DFT results

compound	space group	functional	volumetric mass density [g/cm^3]	nearest-neighbor distance averaged over all atoms [Å]	cell length a [Å]	unit-cell parameter c [Å]	shortest interatomic distance involving Ta [Å]	measured
potassium tantalum oxide (KTaO3)	R-3	DFT (PBEsol)	5.880	2.079	5.438	17.73	1.942	KTaO3 (cubic perovskite, Pm-3m): density 7.022 g/cm³ (calculated from crystal structure)